DFT results

InSiSe3 (P2_1/c, no. 14) by r²SCAN+rVV10 => formation energy -0.6 eV atom⁻¹